First-principles data

According to rev-vdW-DF2, atomic Co adsorbed on Co(0001) (remark: this method missed its lab check) has a formation energy relative to Co(s) of 1.03 eV. At the HSE06 level, interstitial H in amorphous In-Ga-Zn-O with an In:Ga:Zn atomic ratio of 2:1:2 (mean over 3 sites with 2 In around the hydroxyl's O, Fermi level at the conduction band minimum, against ½H2) (remark: a learned potential made the glass; not checked against measurements) shows an E^f (q = +1) of -1.16 eV. At the HISS level, F on O's site in amorphous In-Ga-Zn oxide (In:Ga:Zn = 2:2:1) (at an O site originally bonded to In at 2.12 Å, Zn at 2.13 Å, In at 2.19 Å, In at 2.25 Å, Fermi level at the conduction band minimum, against ½F2 and ½O2) (remark: a learned potential made the glass; not checked against measurements; one site in one model) shows an E^f (q = +1) of -1.19 eV. At the HSE06 level, an O vacancy near the SiO2/Si(001) interface (model 2) (0.8 Å into the Si from interface 1, at a site bonded to 2 Si, Fermi level at the VBM of Si, against O2 molecules) (remark: one site in one model; not checked against measurements) shows a defect formation energy E_f for q = 0 of 3.88 eV. At the rev-vdW-DF2 level, adsorbed CCHCH2CCCH2CH2CHO on Ru(0001) (remark: this method missed its lab check) shows a formation energy (gas-phase references: CH4, H2O, H2) of 6.34 eV. At the r2SCAN+rVV10//rev-vdW-DF2 level, SiCl2SiCl3 on Co/Si-terminated CoSi2(110) (remark: the same calculation in rev-vdW-DF2 missed its lab check) shows a formation energy (gas-phase references: HCl, SiH4, H2) of -5.69 eV. At the r2SCAN+rVV10//rev-vdW-DF2 level, adsorbed CH3CH2CH2C on Ni(111) (remark: the same calculation in rev-vdW-DF2 missed its lab check) shows a formation energy relative to CH4(g) and H2(g) of 2.80 eV. At the optB88-vdW//rev-vdW-DF2 level, SiOCH3 adsorbed on Si-terminated NbSi2(10-12) (remark: the same calculation in rev-vdW-DF2 missed its lab check) shows a formation energy ΔE_f with respect to gaseous CH4, H2O, SiH4 and H2 of -0.42 eV. At the HSE06 level, a single N-for-O substitution in an amorphous oxide with cation composition In:Ga:Zn = 2:1:1 (at an O site originally bonded to Zn at 1.98 Å, In at 2.07 Å, In at 2.15 Å, In at 2.28 Å, Fermi level at the conduction band minimum, against ½N2 and ½O2) (remark: a learned potential made the glass; not checked against measurements, and a related check on crystals missed; one site in one model) shows an E^f (q = +1) of 5.21 eV and an E^f (q = -1) of 4.03 eV. According to optB88-vdW//rev-vdW-DF2, Mo((CH3)3CN)2(CH3NCH2)(N(CH3)2) adsorbed on Si-terminated Mo3Si(110) (remark: the same calculation in rev-vdW-DF2 missed its lab check) has a ΔE_f [Mo(s), CH4(g), NH3(g), H2(g) reference] of 7.31 eV. According to HSE06, a V_O filled by two H in amorphous In-Ga-Zn-O, In:Ga:Zn = 2:1:3 (mean over sites, Fermi level at the conduction band minimum, against ½O2 and ½H2) (remark: a learned potential made the glass; not checked against measurements) has an E^f (q = +2) of 2.27 eV and an E^f (q = 0) of 3.74 eV. At the RPBE//rev-vdW-DF2 level, SiCl adsorbed on Rh(111) precovered with 7.9 CO per nm² (1.01 nm² cell) (remark: the same calculation in rev-vdW-DF2 missed its lab check on clean surfaces) shows a formation energy (gas-phase references: SiH4, HCl, H2) of -1.54 eV and a change in adsorbate binding energy from the clean surface (positive = weakened, negative = strengthened) of 0.76 eV. At the rev-vdW-DF2 level, SiH3SiH2 on the (110) surface of molybdenum precovered with 5.3 bromine atoms per nm² (1.12 nm² cell) (remark: this method missed its lab check on clean surfaces; the layer rearranges into a higher form than its reference, and a lower one may exist; an adsorbed state may be short-lived) shows a formation energy relative to SiH4(g) and H2(g) of -1.67 eV and a change in adsorbate binding energy from the clean surface (positive = weakened, negative = strengthened) of 0.58 eV. According to HSE06, near-interfacial H_i defect in an a-HfO2/a-InGaZnO4 stack (1.8 Å into the amorphous HfO2 from interface 1, bonded to 1 O at charge +1, bonded to 1 In + 1 Zn at charge -1, Fermi level at the VBM of amorphous InGaZnO4, against H2 molecules) (remark: one site in one model; not checked against measurements) has a defect formation energy E_f for q = +1 of -3.48 eV. At the rev-vdW-DF2 level, CHCHCHCHC adsorbed on Si-terminated TiSi(210) (axes b < c < a) (remark: this method missed its lab check) shows a formation energy relative to CH4(g) and H2(g) of 5.13 eV. According to optB88-vdW//rev-vdW-DF2, AlHF on Al/Ir-terminated IrAl(110) (remark: the same calculation in rev-vdW-DF2 missed its lab check; a bond is so stretched that an adsorbate may be little more than its pieces) has a formation energy from bulk Al and gaseous HF of -3.67 eV. According to HSE06, N_O in amorphous In-Ga oxide (In:Ga = 3:1) (at an O site originally bonded to Ga at 1.91 Å, In at 2.20 Å, In at 2.21 Å, In at 2.33 Å, Fermi level at the conduction band minimum, against ½N2 and ½O2) (remark: a learned potential made the glass; not checked against measurements, and a related check on crystals missed; a single hole may be bound too weakly; one site in one model) has an E^f (q = 0) of 4.99 eV. At the HISS level, F on O's site in amorphous Ga-Zn oxide (Ga:Zn = 1:5) (at an O site originally bonded to Ga at 1.87 Å, Zn at 2.02 Å, Zn at 2.03 Å, Zn at 2.12 Å, Fermi level at the conduction band minimum, against ½F2 and ½O2) (remark: a learned potential made the glass; not checked against measurements; one site in one model; the ion has left its site, so it's more like an interstitial near a neutral vacancy) shows an E^f (q = -1) of 0.13 eV. At the r2SCAN+rVV10//rev-vdW-DF2 level, cyclo[CCCH2CH2CCCH2CH2] adsorbed on Ir(211) (remark: the same calculation in rev-vdW-DF2 missed its lab check) shows a formation energy relative to CH4(g) and H2(g) of 7.05 eV. According to HSE06, near-interfacial H_i defect in an a-Al2O3/a-InGaZnO4 stack (0.4 Å into the amorphous InGaZnO4 from interface 2, bonded to 1 O at charge +1, bonded to 1 In at charge -1, Fermi level at the VBM of amorphous InGaZnO4, against H2 molecules) (remark: one site in one model; its depth differs with its charge; not checked against measurements) has a defect formation energy E_f for q = -1 of 3.69 eV. At the r²SCAN level, Cl_O in amorphous In-Zn oxide (In:Zn = 1:5) (at an O site originally bonded to Zn at 1.98 Å, Zn at 2.01 Å, In at 2.16 Å, In at 2.23 Å, Fermi level at the conduction band minimum, against ½Cl2 and ½O2) (remark: a learned potential made the glass; not checked against measurements; one site in one model) shows an E^f (q = +1) of 1.04 eV. According to HISS, Cl_O in amorphous Ga-Zn oxide (Ga:Zn = 2:1) (at an O site originally bonded to Ga at 1.84 Å, Ga at 1.88 Å, Zn at 1.96 Å, Fermi level at the conduction band minimum, against ½Cl2 and ½O2) (remark: a learned potential made the glass; not checked against measurements; one site in one model) has an E^f (q = +1) of 2.85 eV. At the r²SCAN level, Cl on O's site in amorphous In-Ga-Zn oxide (In:Ga:Zn = 3:2:1) (at an O site originally bonded to Zn at 2.01 Å, In at 2.04 Å, In at 2.10 Å, Fermi level at the conduction band minimum, against ½Cl2 and ½O2) (remark: a learned potential made the glass; not checked against measurements; one site in one model; the ion has left its site, so it's more like an interstitial near a neutral vacancy; in a larger cell the conduction band may take its electrons) shows an E^f (q = -1) of 2.30 eV. At the HSE06 (relaxed in HSE06) level, interstitial O in amorphous In-Ga-Zn-O with an In:Ga:Zn atomic ratio of 1:1:4 (at a site where it rests at charge 0 as a peroxide ion, with O bonded to Ga at 1.87 Å, Zn at 2.01 Å, and O bonded to In at 2.10 Å, Ga at 2.16 Å, Fermi level at the conduction band minimum, against ½O2) (remark: a learned potential made the glass; not checked against measurements, and a related check on crystals missed; one site in one model; includes a lasting rearrangement of the glass) shows an E^f (q = 0) of 1.26 eV and an E^f (q = -2) of -1.97 eV. At the DD-PBE0 level, interstitial O in a-InGaZnO4 at a reduced density of 5.53 g/cm³ (at a site where it rests at charge 0 as a peroxide ion, with O bonded to Zn at 1.98 Å, In at 2.17 Å, and O bonded to Ga at 1.99 Å, Zn at 2.05 Å, In at 2.57 Å, Fermi level at the conduction band minimum, against ½O2) (remark: a learned potential made the glass; not checked against measurements, and a related check on crystals missed; one site in one model) shows an E^f (q = 0) of 1.00 eV and an E^f (q = -2) of -1.69 eV. According to RPBE//rev-vdW-DF2, SiFI adsorbed on Si-terminated ZrSi2(021) (axes c < a < b) (remark: the same calculation in rev-vdW-DF2 missed its lab check) has a formation energy ΔE_f with respect to gaseous HF, SiH4, HI and H2 of -2.15 eV. According to r2SCAN+rVV10//rev-vdW-DF2, Ta(NH2)Cl2* on the N-terminated ε-TaN(10-11) surface (remark: the same calculation in rev-vdW-DF2 missed its lab check) has a ΔE_f [Ta(s), HCl(g), NH3(g), H2(g) reference] of -5.64 eV. At the HISS level, a Si monovacancy near the interface between HfO2 and Si(001) (4.6 Å into the Si from interface 1, the upper (001) face of Si against HfO2, at a site bonded to 4 Si, Fermi level at the VBM of Si, against Si) (remark: one site in one model; the defect moves or rebonds away from this site; not converged with the cell's size; not checked against measurements) shows a defect formation energy E_f for q = -1 of 4.07 eV. According to optB88-vdW//rev-vdW-DF2, Al(CH3)2 adsorbed on Al/Ni-terminated NiAl(110) (remark: the same calculation in rev-vdW-DF2 missed its lab check) has a formation energy relative to Al(s), CH4(g) and H2(g) of 0.07 eV. At the optB88-vdW//rev-vdW-DF2 level, Ta(CO)4 adsorbate on Al3Ta(110), Al-terminated (remark: the same calculation in rev-vdW-DF2 missed its lab check) shows a ΔE_f [Ta(s), CH4(g), H2O(g), H2(g) reference] of 5.71 eV. At the HSE06 level, interstitial O in amorphous In-Ga oxide (In:Ga = 1:2) (at a site where it rests at charge 0 as a peroxide ion, with O bonded to Ga at 1.88 Å, Ga at 2.12 Å, and O bonded to Ga at 2.00 Å, Ga at 2.01 Å, Fermi level at the conduction band minimum, against ½O2) (remark: a learned potential made the glass; not checked against measurements, and a related check on crystals missed; a single hole may be bound too weakly; one site in one model; includes a lasting rearrangement of the glass) shows an E^f (q = -1) of -0.42 eV. According to DD-PBE0, F_O in amorphous In-Zn oxide (In:Zn = 2:1) (at an O site originally bonded to Zn at 1.87 Å, In at 2.04 Å, Zn at 2.05 Å, Fermi level at the conduction band minimum, against ½F2 and ½O2) (remark: a learned potential made the glass; not checked against measurements; one site in one model) has an E^f (q = +1) of -1.27 eV.